Computed values

Task: estimate the DFT (r2SCAN) result for CaYAu2Ga4 (Amm2).
Answer: lattice constant a 6.663 Å, lattice constant b 4.491 Å, lattice constant c 10.28 Å, density 8.659 g/cm³ and mean distance to the nearest neighbour 2.738 Å

Task: estimate the hybrid DFT (HSE06) result for TaNaO3 (Pnma) (at 3 GPa).
Answer: calculated smallest direct gap 3.949 eV
In the lab, TaNaO3 (orthorhombic, Pnma) at ambient pressure shows a band gap of 4.1 eV (direct).

Task: estimate the PBEsol+DMFT result for SnIrMnTi (F-43m).
Answer: calculated band gap 0.00 eV

Task: estimate the WC result for PbZrHf2O8 (P-42m) (remark: doubtful).
Answer: hole mass (harmonic mean over directions) 1.635 m_e

Task: estimate the HISS result for CoNb7 (Im-3m).
Answer: density of states within about 0.2 eV of the Fermi level 0.756 states/eV per atom, spin polarisation near the Fermi level -35.02 % and largest spin moment on one atom 1.855 μB

Q: What does DFT-PBEsol give for Pb3MgS3Se (R3m) (remark: without LO-TO splitting)?
A: The highest zone-center phonon frequency is 266 cm⁻¹.

Task: estimate the WC result for RbIn2TiCl6 (R3).
Answer: net magnetic moment 0.10 μB per atom

Q: What does LDA (VWN) give for CrGa2TeO8 (Cmmm)?
A: The density of states within about 0.4 eV of the Fermi level is 0.199 states/eV per atom, the spin polarisation near the Fermi level is 86.16 % and the largest spin moment on one atom is 1.773 μB.

Task: estimate the HSE06+BSE result for TiMg2SiN4 (Pmn2_1) (+0.5% biaxial strain in the (001) plane).
Answer: binding energy of the lowest direct exciton 0.610 eV and refractive index at 589 nm with excitons 2.411

Task: estimate the DFT (r2SCAN) result for BiInO3 (Pna21) (-0.8% uniaxial strain along [010]) (remark: doubtful).
Answer: mean electron effective mass 0.89 electron masses

Task: estimate the DFT-PBEsol result for Fe2PdAl2B2 (Cmmm) (-1.6% biaxial strain in the (001) plane).
Answer: net magnetic moment 0.30 μB per atom

Q: What does rev-vdW-DF2 give for Ta2O5 (P-1) (on the lattice of V2O5)?
A: The mean electron effective mass is 1.43 electron masses.